DFT results

compound & space group & system & theory & net moment [μB per atom] \\
\hline
(112̄0)-oriented CrLiSe₂ surface & P3̄m1, trigonal & slab thickness = 10.9 Å & r²SCAN & 0.75 \\